{"formula": "one Cr atom on free-standing pristine graphene sheet under 6% biaxial tension", "xc": "r2SCAN+rVV10", "remark": "this method missed its lab check", "binding energy at the most stable site, relative to the free atom (positive = bound) [eV]": 0.80, "ETS − E_free atom for penetration through the sheet [eV]": 2.37, "most favourable site energy per Cr atom relative to bulk Cr [eV]": 2.95, "ETS for penetration vs. bulk Cr [eV]": 6.12}
{"formula": "amorphous InGaZnO4 of low density (4.75 g/cm³)", "case": "O atom (of a hydroxyl; neighbours In at 2.23 Å (which has 5 O), In at 2.26 Å (5 O), Zn at 2.37 Å (4 O); H at 0.966 Å; 0.97 Å from the defect) at interstitial H (charge +1; as a hydroxyl; nearest metals In at 2.7 Å, In at 2.8 Å, Zn at 2.9 Å, In at 3.2 Å and In at 3.6 Å), 1 eV broadening, energy scale calibrated to ZnO's measured peak", "xc": "r2SCAN with half a core hole", "remark": "such values missed their lab check; a learned potential made the glass; includes a lasting rearrangement of the glass", "O K-edge absorption onset at a cross section of 0.25 Mb [eV]": 533.22, "center of mass of the O K-edge XAS spectrum between 528 and 548 eV [eV]": 539.51, "1st peak energy in O K-XANES (of 2 peaks) [eV]": 535.5, "energy of the 2nd of 2 maxima in the oxygen K-edge X-ray absorption spectrum [eV]": 539.2}
{"formula": "gaseous CI4", "case": "name: tetraiodomethane", "xc": "r2SCAN-D4//ωB97X-D3(BJ)", "remark": "not checked against measurements", "adiabatic ionisation energy to the rearranged cation [eV]": 8.72, "vertical electron affinity (VEA) [eV]": 1.91, "adiabatic EA [eV]": 2.63, "anion vertical detachment energy [eV]": 2.54}
{"formula": "clean buckled-dimer Ge(100)-p(2×2)", "case": "reaction Hf(NMe2)4 → Hf(NMe2)3* + NMe2* (dissociative adsorption), A = 1.28 nm² per surface cell", "xc": "r2SCAN+rVV10", "transition-state interatomic distance of the Hf–Ge bond made in the reaction [angstrom]": 2.71, "transition-state interatomic distance of the N–Ge bond made in the reaction [angstrom]": 1.92, "TS bond length of the Hf–N bond that is cleaved [angstrom]": 3.16, "lower bound on the size of the imaginary frequency along the reaction coordinate at the TS [cm⁻¹]": 28}
{"formula": "isolated system of one neutral barium atom and one neutral bismuth atom", "case": "most stable electronic state found", "xc": "scalar-relativistic r2SCAN", "E(HOMO) at a distance of 0.4 Å [eV]": -2.53, "E(HOMO) at a distance of 0.45 Å [eV]": -2.42, "E(HOMO) at a distance of 0.5 Å [eV]": -1.93, "E(HOMO) at a distance of 0.6 Å [eV]": -2.72, "E(HOMO) at a distance of 0.7 Å [eV]": -3.22, "E(HOMO) at a distance of 0.8 Å [eV]": -3.37}
{"formula": "amorphous multicomponent oxide with In, Ga and Zn cations in a mole ratio of 3:2:1", "case": "O atom (bonded to 1 In, 2 Ga and 1 Zn at 1.89 to 2.24 Å), sample 2, generated by quenching, no defect introduced", "xc": "HSE06 on r2SCAN geometries", "remark": "such values missed their lab check; a learned potential made the glass", "¹⁷O QCC (C_Q) [MHz]": -1.96}
{"formula": "gaseous AlCl(NH3)", "case": "name: amminechloroaluminium", "xc": "ωB97M-V//ωB97X-D3(BJ)", "Al 3s weight in the hole orbital created by vertical ionization [%]": 59, "Al 3p weight in the hole orbital created by vertical ionization [%]": 15, "Cl 3p weight in the hole orbital created by vertical ionization [%]": 14, "N 2p weight in the hole orbital created by vertical ionization [%]": 5, "r_rms of the orbital vacated on vertical ionisation [angstrom]": 1.9}
{"formula": "gas-phase dissociation TeMe(CF3)⁻ → TeMe + CF3⁻", "xc": "ωB97M-V//ωB97X-D3(BJ)", "remark": "not checked against measurements", "dissociation energy D_0 [eV]": 0.87}
{"formula": "lead telluride", "sg": "Fm-3m", "case": "cleavage along the (110) plane, 6.54 Å × 9.24 Å simulation cell, separated along a stepped cut", "xc": "HSE06 on r2SCAN geometries", "remark": "not checked against measurements", "work of cleavage into two relaxed surfaces with the energetically most favourable structure found at the r2SCAN level [J/m²]": 0.505}
{"formula": "B20 rhenium monosilicide", "xc": "DFT (r2SCAN)", "cell length a [angstrom]": 4.769, "measured": "a = 4.774 Å (FeSi type)"}
{"formula": "PSG with a cation fraction P/(P + Si) of 1/9 (model Si32P4O74)", "case": "one Ne atom, bottleneck of one cell, ring = 6 Si + 6 O, d(bottleneck center–nearest atom) = 2.25 Å in the unperturbed host, guest–host d_min = 2.46 Å for Ne···O", "xc": "r2SCAN+rVV10", "remark": "not checked against measurements; the glass is a bond-switching model; the top is approximate, as no saddle converged", "permeation energy barrier ΔE_perm (top of the easiest pathway through the glass, with the free gas as zero) [eV]": 0.47, "diffusion energy barrier ΔE_diff (top of the easiest pathway through the glass, with the lowest-energy site as zero) [eV]": 0.63, "ZPE correction to the activation energy of permeation [eV]": 0.03}
{"formula": "shorted MIM capacitor with a wurtzite Al0.67Sc0.33N(0001) dielectric and Al(111) electrodes", "case": "8 cation planes thick, ordered alloy with zigzag chains of the rarer cation, fcc Al strained to fit the film, abrupt single-domain model, with 1/3 N removed and 1/3 O added for each outermost cation at its top interface, polarized toward the top interface, planes counted from the interface that the polarization points away from", "xc": "r2SCAN+rVV10", "remark": "not checked against measurements; an electrode reconstructed", "polar cation–anion offset (out of plane, cation plane no. 7) [angstrom]": 0.48}